Simulation summary

| crystal | space group | functional | static dielectric constant |
|---|---|---|---|
| CuC2N3 (copper(I) dicyanamide) | Cmcm, #63 | r2SCAN+rVV10 | 6 |
| Ba2BeF6 | Fm-3m | DFT-HSE06 | 14 |
| VO2(ClO2) | Cc | r2SCAN+rVV10 | 9 |
| RbKPdTe2 | Imm2 | r2SCAN+rVV10 | 10 |
| BaLaCuS3 | P21/m | DFT-r2SCAN | 14 |
| ZnV2MoO9 | P4/n, #85 | DFT-r2SCAN | 28 |
| Zr5Ti9S28 | P2/m, #10 | r2SCAN+rVV10 | 78 |
| TlIF | C2/m | r2SCAN+rVV10 | 17 |